the reaction Ru(CO)4* → Ru(CO)3* + CO* on Ru/Si-terminated CsCl-type RuSi(110) precovered with 3.1 N(CH3)2 per nm², 0.97 nm² cell by rev-vdW-DF2 (remark: the surface itself rearranges) → Ru-C distance in the transition state (breaking bond) 3.48 Å, magnitude of the transition state's imaginary frequency (rigid slab) 28 cm-1, net Bader charge on the adsorbate in the transition state -0.74 e, zero-point correction to the forward barrier 0.02 eV
surface step Ru(acac)2(CO)2* → Ru(acac)2(CO)* + CO* on a slab of Ru(0001) carrying 7.5 preadsorbed O atoms per nm², 1.59 nm² cell, acac: acetylacetonate by rev-vdW-DF2 → Ru-C distance in the transition state (breaking bond) 2.74 Å, magnitude of the transition state's imaginary frequency (rigid slab) 105 cm-1, net Bader charge on the adsorbate in the transition state -0.66 e, zero-point correction to the forward barrier -0.01 eV
the reaction Ru(CH3C(CH2)CH3)Cl(CO)3* → RuCl(CO)3* + CH3C(CH2)CH3* on Al/Ru-terminated RuAl(110) by rev-vdW-DF2 (remark: the barrier may be far too high, as the path may not begin at the reactant's lowest pose) → Ru-C distance in the transition state (breaking bond) 3.00 Å, magnitude of the transition state's imaginary frequency (rigid slab) 35 cm-1, net Bader charge on the adsorbate in the transition state -1.72 e, zero-point correction to the forward barrier -0.05 eV